First-principles data

According to HSE06 on r2SCAN geometries, Ga on Si's site at the Si core of the 30° Shockley partial in SiC in F-43m (Burgers vector 1/6⟨112⟩, line along ⟨110⟩, glide plane (111), core structure: glide set, with its core atoms paired along the line, one defect per 12.3 Å of line) (remark: not checked against measurements) has a most stable charge state (at the core, Fermi level at mid-gap) of 1 e, a most stable charge state (in the bulk, Fermi level at mid-gap) of -1 e, a transition level above the bulk valence band (+1/-1, at the core) of 1.50 eV and a transition level above the bulk valence band (0/-1, in the bulk) of 0.25 eV.

According to DFT (r2SCAN), an added Rh atom in a-TiO2 (midgap Fermi level) (remark: not checked against measurements; a learned potential made the glass) has a most stable charge state of 3 e.

According to HSE06 on r2SCAN geometries, amorphous silicon oxycarbide with 9% C and without H, containing one interstitial Ir atom (midgap Fermi level) (remark: not checked against measurements; the glass is a bond-switching model) has a most stable charge state of 1 e.

At the HSE06 on r2SCAN geometries level, tin on the gallium sublattice at the As-core 90° Shockley partial dislocation in GaAs in F-43m, cubic (Burgers vector 1/6⟨112⟩, line along ⟨110⟩, glide plane (111), core structure: glide set, with the double-period reconstruction, one defect per 16.0 Å of line) (remark: not checked against measurements) shows a most stable charge state (at the core, Fermi level at mid-gap) of -1 e and a most stable charge state (in the bulk, Fermi level at mid-gap) of 1 e.

At the DFT (r2SCAN) level, an additional Ni atom dissolved in a-SiC:H (42% H) (midgap Fermi level) (remark: not checked against measurements; the glass is a bond-switching model) shows a most stable charge state of 0.00 e.

According to HSE06 on r2SCAN geometries, an extra Pb atom in organosilicate glass (SiCOH) with CH2 as a quarter of its bridges (Fermi level at mid-gap) (remark: not checked against measurements; the glass is a bond-switching model; no lower charge was tried) has a most stable charge state of 0.00 e.

At the HSE06 on r2SCAN geometries level, S substituting for C at the 90° Shockley partial in C in Fd-3m, cubic (Burgers vector 1/6⟨112⟩, line along ⟨110⟩, glide plane (111), core structure: glide set, with the double-period reconstruction, one defect per 10.1 Å of line) (remark: not checked against measurements) shows a most stable charge state (at the core, Fermi level at mid-gap) of 0.00 e, a most stable charge state (in the bulk, Fermi level at mid-gap) of 1 e, a transition level above the bulk valence band (+2/+1, at the core) of 0.91 eV, a transition level above the bulk valence band (+1/0, at the core) of 1.66 eV, a transition level above the bulk valence band (0/-2, at the core) of 4.18 eV and a transition level above the bulk valence band (+2/+1, in the bulk) of 2.45 eV.

According to DD-PBE0 on r2SCAN geometries, an added Tl atom in a-Al2O3 (midgap Fermi level) (remark: not checked against measurements; a learned potential made the glass) has a most stable charge state of 1 e.

At the r2SCAN+rVV10 on r2SCAN geometries level, an added Y atom in a-LaAlO3 (midgap Fermi level) (remark: not checked against measurements; a learned potential made the glass) shows a most stable charge state of 3 e.

At the HSE06 on r2SCAN geometries level, Ti on Ge's site at the 30° Shockley partial in Ge in Fd-3m (Burgers vector 1/6⟨112⟩, line along ⟨110⟩, glide plane (111), core structure: glide set, with its core atoms paired along the line, one defect per 16.1 Å of line) (remark: not checked against measurements; an electronic state is unsure) shows a most stable charge state (at the core, Fermi level at mid-gap) of 0.00 e, a most stable charge state (in the bulk, Fermi level at mid-gap) of -1 e and a transition level above the bulk valence band (0/-1, in the bulk) of 0.38 eV.

At the DD-PBE0 on r2SCAN geometries level, an added Ag atom in a-La2Si2O7 (midgap Fermi level) (remark: not checked against measurements; a learned potential made the glass) shows a most stable charge state of 1 e.

At the HSE06 on r2SCAN geometries level, an added Au atom in a-Al2O3 (midgap Fermi level) (remark: not checked against measurements; a learned potential made the glass) shows a most stable charge state of 1 e.

At the r2SCAN+rVV10 on r2SCAN geometries level, an added Ag atom in a-GeSe (midgap Fermi level) (remark: not checked against measurements; a learned potential made the glass; no lower charge was tried) shows a most stable charge state of -1 e.